formula, case, functional, remark, result
polar o-phase (Pca21) Hf0.5Zr0.5O2 (100) film with 6 layers of metal ions and vacuum on both sides, "polar axis c, Hf and Zr in alternate planes, with 1 × (O replaced by 2 Cl) on each face per 26 Å² cell", r2SCAN+rVV10, not checked against measurements; the k-mesh can miss a band edge, ionization energy (IE) of the surface toward which the polarization points 8.04 eV; ionisation energy I of the surface with negative bound charge 8.35 eV; electron affinity (positive polarization face) 4.73 eV; electron affinity E_vac − E_C on the side with negative bound polarization charge 5.05 eV; theoretical electronic band gap (counting any surface states) 3.31 eV
amorphous indium gallium zinc oxide with an atomic ratio of In:Ga:Zn = 10:1:1, "In atom (bonded to 6 O; 3.64 Å from the defect) at interstitial H (charge -1; as a hydroxyl; nearest metals Zn at 2.3 Å, Ga at 2.4 Å, In at 2.6 Å, In at 2.6 Å and In at 2.9 Å)", r2SCAN, "such values missed their lab check, which had only other elements; a learned potential made the glass; it may ionize in a larger cell; metals trap two of the electrons, and in HSE06 such forms are almost never as stable as charge +1; includes a lasting rearrangement of the glass; the sign means little, as η is near 1", C_Q(¹¹⁵In) -122 MHz; electric field gradient asymmetry parameter 0.93
reactant-complex minimum on the gas-phase potential energy surface for the oxidative addition Ni(PF3)3 + HCl → NiHCl(PF3)3, singlet, ωB97M-V//ωB97X-D3(BJ), not checked against measurements, H − H(separated reactants) at 298 K -36.9 kJ mol⁻¹
Sb adatom on Cu(100), -, r2SCAN+rVV10, -, "minimum adatom–Cu distance at the TS of the lowest-barrier hop 2.42 Å; saddle-point height over the outermost atom of the clean surface, lowest-energy hopping path 1.93 Å; Bader charge at the saddle point of the lowest-barrier hop 0.02 e; magnitude of the adatom's Hirshfeld spin moment at the transition state of the lowest-barrier hop 0.00 Bohr magnetons"